Mg6ZnGa5 (Cmmm) by r²SCAN => shear modulus μ 27.4 GPa, E 70.7 GPa, lateral contraction ratio ν 0.29, mass density 4.25 g/cm3, bulk modulus B 55.4 GPa, Ranganathan–Ostoja-Starzewski anisotropy index 0.17
orthorhombic InAgCu (#62) by r²SCAN => hyperbolic bandwidth 0.00 eV, mean interband ε″ (800–2500 nm) 36
Mn2F7 (P-1) by r2SCAN+U+rVV10 => per-atom electron population of the occupied Mn(3d) states 4.7, occupied Mn 3d band centre relative to the VBM -3.31 eV, per-atom electron population of the occupied F(2p) states 5.5, occupied F 2p band centre relative to the VBM -2.90 eV
hexagonal Ga2U (#191) by r²SCAN => absorption cross section per unit volume of a small sphere in water from 400 to 700 nm 14 μm²/μm³, absorption cross section per unit volume of a small sphere in water from 700 to 1350 nm 4.7 μm²/μm³
trigonal CoNiAsO6 (#163) by r2SCAN+U => NN As–O separation 1.82 angstrom, NN Co–O separation 1.85 angstrom, NN Ni–O separation 2.04 angstrom
AuNbF10 (P-1) by r2SCAN + spin-orbit coupling => spin splitting of the valence band 0.00 meV, k-linear spin-splitting coefficient of the valence band 0.00 eV Å, conduction band spin-splitting energy 0.00 meV, spin-splitting coefficient α_CB 0.00 eV Å
triclinic SnK4SiS6 (#1) by r2SCAN+rVV10 => NN Si–S separation 2.08 angstrom, NN Sn–S separation 2.33 angstrom, NN K–S separation 3.08 angstrom
orthorhombic CuRh2Sr2 (#71) by r²SCAN => formation energy -0.22 eV per atom
CoBi12O20 sillenite by HSE06 => maximum magnitude of the atomic-sphere moment μ(Co) 3.07 μB, maximum magnitude of the atomic-sphere moment μ(O) 0.36 μB
cubic CuSr4 (#221) by r²SCAN => plasma energy 3.12 eV, Fermi velocity v_F (rms) 4.71 ×10⁵ m/s, electrical resistivity times electron MFP 25.4 ×10⁻¹⁶ Ω m², spin polarization P of the electric current 9 %
monoclinic HfUNa2N4 (#10) by HSE06 => calculated lowest direct bandgap 2.37 eV, calculated E_g (with SOC) 2.05 eV, calculated minimum vertical band gap in the presence of SOC 2.28 eV
monoclinic Zn11NiZr (#12) by r²SCAN => spectral reflectance R(λ) at 450 nm 53 %, spectral reflectance R(λ) at 550 nm 54 %, spectral reflectance R(λ) at 633 nm 54 %, spectral reflectance R(λ) at 650 nm 54 %
jacobsite (Fe2MnO4) by r2SCAN+U => spontaneous magnetization 0.75 T [experiment: saturation magnetisation = 0.503 T (spinel, 298 K)]
tetragonal La2Sc2CBi2 (#139) by r2SCAN+rVV10 => real permittivity ε′ at 633 nm 8.0, imaginary permittivity ε″ at 633 nm 8.8
Bi2Ta3S6 (P63/mcm) by r²SCAN => ρ × λ (worst axis) 56.7 ×10⁻¹⁶ Ω m²
trigonal Bi2RhMg (#164) by r²SCAN => unscreened Drude plasma energy 4.66 eV, smallest principal Drude plasma energy ħω_p 3.29 eV, position of the lowest plasmon resonance 14.84 eV, −ε_1/ε_2 at 633 nm 0.37, solar absorptivity of the opaque material 39 %, luminous transmittance of a 10 nm thick film 24 %